We ran DFT (r2SCAN) on A15 niobium-germanium (remark: doubtful: the cells may differ in a second way, such as a distortion that only some of them made, so their differences needn't come from the stated change) and found that its shortest bond length from Ge to its first coordination sphere is 2.877 Å.
When HfZr3Zn2 in P4mm (on the lattice of HfZr3Cu2) is calculated with mBEEF, the calculated band gap is 0.0 eV.
We ran vdW-DF2 on Ba2Au in P-3m1 (+4.5% shear deformation between [11-20] and [0001]) and found that its DOS near E_F (about ±0.2 eV) is 0.898 states/eV per atom, its average v_F is 4.007 10⁵ m/s, its total energy per atom referenced to zero strain is 1.580 meV per atom and its tangential stress is 0.207 GPa.
When B5P3AsSb in R3m is calculated with hybrid DFT (HSE06), the average electron effective mass is 0.31 m_0.
We ran DFT-LDA on ScGaAl2N4 in P3m1 and found that its formation enthalpy is -1.5 eV/atom.
When MgInZr8Ag2 in I4/mmm (using the MgInZr8Cu2 cell parameters) is calculated with DFT (r2SCAN), the DOS near E_F (about ±0.4 eV) is 0.774 states/eV per atom.
When PtNiCu6 in P4/mmm is calculated with EAM (force field), the lowest ω_opt(Γ) (< 0 if imaginary) is 104.5 1/cm.
When Li2LaInO4 in I-42m is calculated with RPA@r²SCAN, the formation enthalpy is -2.5 eV/atom.